{"formula": "Pt(acac)2* → Pt(CH3C(O)CHC(CH2)O)(acac)* + H* on Pt(111)", "case": "acac: acetylacetonate", "xc": "rev-vdW-DF2", "remark": "this method missed its lab check", "ETS − EIS, with the adsorbed reactant as initial state [eV]": 0.69, "Ea,app (from the gas-phase reactant) [eV]": -1.77}
{"formula": "the gas-phase dissociative electron attachment e⁻ + Pd(OH)(Me-amd) → Pd(OH)⁻ + Me-amd", "case": "Me-amd: N,N'-dimethylacetamidinato", "xc": "B2GP-PLYP-D3(BJ)//ωB97X-D3(BJ)", "remark": "not checked against measurements", "thermodynamic threshold (T = 0 K) [eV]": 1.48}
{"formula": "solid Co(C12H28NP2Se2)2 (C12H28NP2Se2 has SMILES CC(C)P(=[Se])(N=P([Se-])(C(C)C)C(C)C)C(C)C)", "case": "molecular crystal, SG P-1, 2 f.u./primitive cell", "xc": "PBE0-D4//rev-vdW-DF2", "remark": "the same calculation in rev-vdW-DF2 missed its lab check on differences between like compounds", "ΔE_sub (static, no vibrations) [kJ mol⁻¹]": 182.9, "sublimation enthalpy at 298 K from the static energy with a −2RT correction [kJ mol⁻¹]": 178.0, "change in D4 dispersion energy on sublimation (static, gas minus crystal) [kJ mol⁻¹]": 205.7}
{"formula": "Mo(C6H6)2* on Mo(321)", "xc": "optB88-vdW//rev-vdW-DF2", "remark": "the same calculation in rev-vdW-DF2 missed its lab check on binding energies; an adsorbate's ring lies on the surface, and has nearly left its metal", "free energy of adsorption with harmonic vibrational contributions at 200 °C and 10 Pa [eV]": -3.90, "free energy of adsorption with harmonic vibrational contributions at 300 °C and 10 Pa [eV]": -3.63, "free energy of adsorption with harmonic vibrational contributions at 400 °C and 10 Pa [eV]": -3.37}
{"formula": "substitutional Pt on the Si sublattice with added H, near the interface of HfO2/SiO2 on Si0.75Ge0.25(001) with the in-plane lattice constant of Si", "case": "3.1 Å into the Si0.75Ge0.25 from interface 1, its upper (001) face against SiO2", "xc": "DFT (r2SCAN)", "remark": "one site in one model; not checked against measurements", "binding energy of H referenced to interstitial H (6.6 Å into Si0.75Ge0.25), Fermi energy at the VBM of Si0.75Ge0.25, positive = bound [eV]": 1.18, "E_bind(H) w.r.t. H_i 6.6 Å into Si0.75Ge0.25, positive if bound, EF = E_midgap of Si0.75Ge0.25 [eV]": 1.68, "energy gained by moving H from an interstitial site 6.6 Å into Si0.75Ge0.25 to the bound site, EF at the conduction-band edge of Si0.75Ge0.25 [eV]": 1.45}
{"formula": "amorphous GaZnO_x (Ga/Zn = 2/1)", "case": "O atom (neighbours Ga at 1.85 Å (which has 4 O), Ga at 1.87 Å (4 O), Ga at 1.97 Å (5 O)) (the lower in binding energy of 2 such), defect-free quenched configuration #3, spectral broadening 1 eV, measured ZnO peak used as the energy calibration standard", "xc": "LAK with a full core hole on r2SCAN geometries", "remark": "not checked against measurements; a learned potential made the glass", "O K-edge absorption intensity at the top of peak 1 of 2 (as a cross section) [Mb]": 0.99, "cross section at the 2nd of 2 maxima in the O K-edge NEXAFS [Mb]": 1.08}
{"formula": "rearranged form of amorphous Al2O3 with OH, then modified (added HF: 0.9 per nm²)", "case": "recoil ejection of F from the surface, kick along the outward normal to the F atom, which has 1 F-Al bond to the surface and lies 0.72 Å below the highest atom, 1.11 nm² cell at 0 K", "xc": "HSE06 on r2SCAN geometries", "remark": "not checked against measurements; a learned potential made the glass", "energy to remove a neutral F atom to infinity without relaxation [eV]": 6.99}
{"formula": "Mo(PF3)3 surface species on a Mo5Si3(110) slab with silicon termination", "xc": "optB88-vdW//rev-vdW-DF2", "remark": "the same calculation in rev-vdW-DF2 missed its lab check", "E_f (vs. Mo(s), HF(g), PH3(g), H2(g)) [eV]": -7.62}
{"formula": "m-HfO2", "case": "Zr replacing Hf next to F replacing O, charge 0, spin 1/2, on the O site with 3 Hf at a mean 2.08 Å, about C1 symmetry, nucleus: Hf with 7 O at 2.03 to 2.25 Å, 3.37 Å from the atom with the most spin", "xc": "PBEsol on HSE06 geometries", "remark": "hardly checked against measurements for such a metal; the isotropic part lacks core polarization", "¹⁷⁷Hf Fermi contact hyperfine interaction [MHz]": -3.73, "¹⁷⁷Hf dipolar HFC A_dip (A∥ = A_iso + 2A_dip) [MHz]": 1.01}
{"formula": "gaseous WFCl5", "case": "name: pentachlorofluorotungsten", "xc": "binary-encounter-Bethe (BEB) theory on G0W0 levels//ωB97X-D3(BJ)", "remark": "not checked against measurements", "total ionization cross section at an incident electron energy of 100 eV [Å²]": 21.6, "total ionization cross section at an incident electron energy of 200 eV [Å²]": 17.1, "total ionization cross section at an incident electron energy of 500 eV [Å²]": 9.99, "total ionization cross section at an incident electron energy of 1000 eV [Å²]": 6.04}
{"formula": "cubic AlOs", "sg": "Pm-3m", "case": "Sc replacing Os, chemical-potential range limited by precipitation of the pure elements or by vacancies forming spontaneously, without other compounds as competing phases", "xc": "optB86b-vdW on r2SCAN geometries", "remark": "not checked against measurements", "Sc impurity formation energy in the Os-rich limit, referenced to bulk Sc [eV]": 0.02, "Sc impurity formation energy in the Al-rich limit, referenced to bulk Sc [eV]": -0.72}
{"formula": "In-Ga-Zn oxide (amorphous, 3:1:1 metal atomic ratio)", "case": "O atom (bonded to 2 In and 1 Ga; 3.50 Å from the defect) at interstitial H (charge -1; as a hydroxyl; nearest metals Ga at 2.4 Å, Ga at 2.4 Å, In at 3.0 Å, In at 3.0 Å and Zn at 3.3 Å)", "xc": "LAK on r2SCAN geometries", "remark": "such values missed their lab check; a learned potential made the glass; metals trap two of the electrons, and in HSE06 such forms are almost never as stable as charge +1; includes a lasting rearrangement of the glass", "C_Q (e²qQ/h) of ¹⁷O [MHz]": 4.94}